orthorhombic CrIr (space group Pmma) by HSE06 -> frequency of the lowest Γ-point optical mode (negative values denote imaginary frequencies) -294.2 cm⁻¹
AgAlSn (space group F-43m) by PET-OMat-S (machine-learned potential) -> frequency of the lowest Γ-point optical mode (negative values denote imaginary frequencies) 133.8 cm⁻¹
trigonal Ni₂In₃ (space group P3̄m1) by PET-OMat-S (machine-learned potential) -> frequency of the lowest Γ-point optical mode (negative values denote imaginary frequencies) 102.2 cm⁻¹
Mg3CdTe4 (space group P-43m) by PBEsol -> frequency of the lowest Γ-point optical mode (negative values denote imaginary frequencies) 40.97 cm⁻¹
orthorhombic Ga₅N₂P₂As (space group Imm2) by MACE-MPA-0 (machine-learned potential) -> frequency of the lowest Γ-point optical mode (negative values denote imaginary frequencies) 61.51 cm⁻¹
RuNiGaAl (space group Pmmm) by PET-OMat-S (machine-learned potential) -> frequency of the lowest Γ-point optical mode (negative values denote imaginary frequencies) 133.3 cm⁻¹
cubic LaAlCl₆ (space group Fm3̄m) by PBEsol+SOC -> frequency of the lowest Γ-point optical mode (negative values denote imaginary frequencies) -41.43 cm⁻¹
orthorhombic ScIn₂AlN₄ (space group Amm2), at 12 GPa by r2SCAN -> frequency of the lowest Γ-point optical mode (negative values denote imaginary frequencies) 77.34 cm⁻¹, Tr(κL)/3 at 300 K 54.32 W/m-K, orientation-averaged phonon thermal conductivity at 300 K for isotopically pure material 54.66 W/m-K